Calculated properties

## rhombohedral copper aluminum oxide (01-12)/cubic cesium bromide (110) interface
r2SCAN+rVV10 results
W_sep: 0.591 J m⁻²
minimum atom–atom distance between film and substrate: 2.84 Å
interface dipole: 1.08 eV

## orthorhombic vanadium monoboride (010)/hexagonal ruthenium(10-10) interface
r2SCAN+rVV10 results
W_sep: 5.73 J m⁻²
minimum atom–atom distance between film and substrate: 2.18 Å
contact potential difference: -0.645 eV

## fcc copper(111) contact to monoclinic germanium disulfide (001)
r2SCAN+rVV10 with HSE06 band edges results
remark: this method failed a lab check: a barrier's change between two metals on one substrate
n-SBH: 1.45 eV
p-SBH: 2.00 eV

## hexagonal zinc oxide (11-20)/cubic silicon(100) interface
r2SCAN+rVV10 with HSE06 band edges results
valence band offset ΔEv (positive if lower in Si): -2.11 eV
conduction band offset ΔEc (positive if lower in Si): -0.708 eV
experiment: the interface of ZnO with Si: valence band offset = 3.37 eV (Si's edge is the higher, film, B-doped hydrogenated microcrystalline Si on Al-doped ZnO, corrected for band bending, hard X-ray photoelectron spectroscopy)